With r2SCAN meta-GGA, we obtain for Cu₂Zn₃O₄ [I-42m, No. 121] an average volume per atom of 12.1 Å³ per atom.

Calculations on Ce₂Fe₆Be₁₁ [R-3m, No. 166] with r2SCAN meta-GGA yield an average volume per atom of 11.2 Å³ per atom.

Calculations on AgSbTeS [Pnma, No. 62] with vdW-DF3-opt2 yield an average volume per atom of 27.6 Å³ per atom.

Calculations on La₃As₄ [C2/m, No. 12] with r2SCAN+rVV10 yield an average volume per atom of 28.4 Å³ per atom.

With r2SCAN+U+rVV10, we obtain for Mg2MnSnO6 [R-3] an average volume per atom of 10.4 Å³ per atom.

Calculations on WNiCu2 [Pm] with r2SCAN meta-GGA yield an average volume per atom of 12.4 Å³ per atom.

Calculations on CuBeGaSe₃ [Cm, No. 8] with r2SCAN meta-GGA yield an average volume per atom of 20.2 Å³ per atom.

With r2SCAN meta-GGA, we obtain for TaW₂Ge [P4/nmm, No. 129] an average volume per atom of 16.2 Å³ per atom.

Calculations on OsNbO₄ [P2₁/c, No. 14] with r2SCAN meta-GGA yield an average volume per atom of 11.2 Å³ per atom.

With r2SCAN+rVV10, we obtain for Zn₃Sn₃P₄ [P-1, No. 2] an average volume per atom of 23.4 Å³ per atom.

Calculations on Cu2RuO5 [P2/m] with HSE06 hybrid DFT yield an average volume per atom of 10.1 Å³ per atom.

Calculations on CsKCoH₃ [P3m1, No. 156] with r2SCAN meta-GGA yield an average volume per atom of 26.4 Å³ per atom.